Simulation summary

| Crystal | Symmetry | Functional | K0 [GPa] |
|---|---|---|---|
| BaPtZn2Si | I4mm | PET-OMat-S (machine-learned potential) | 68 |
| rhombohedral bismuth rhodium fluoride BiRhF6 | R-3, No. 148 | r2SCAN | 26 |